Calculated properties

| Crystal | System | Theory | Remark | Integrated IR absorption intensity per cell, polarised along the surface normal [km/mol] |
|---|---|---|---|---|
| hydroxylated α-cristobalite SiO₂(101) (single silanols, 4.9 OH/nm²) | band of the C-H stretch of CH2 bonded to C and N (the higher in wavenumber of 2 such; 7 modes per cell) at the reacting site after the step O-H* + Hf(NEt2)4 → O-Hf(NEt2)3* + HNEt2, 1.6 nm² per periodic cell | DFT-PBEsol | not checked against measurements; the product may have lower forms | 11 |
| bare Si(001)-2×1 | band of the symmetric Si-Cl stretch of Cl bonded to Si (mixed with the Ge-Si stretch of Si bonded to three Cl and Ge; one mode per cell) at the reacting site after the step SiHCl3(g) → SiCl3* + H* (at the two atoms of one dimer (bare Ge and bare Ge)), 2.4 nm² per periodic cell | DFT-PBEsol | not checked against measurements; the product may have lower forms | 33 |